1. Ir(CH3C(O)CC(CH3)O)(CO)2 adsorbed on Ir(111) precovered with 5.6 CO per nm², surface cell area 1.61 nm²: rev-vdW-DF2 Ir–C bond length in the adsorbate 1.88 Å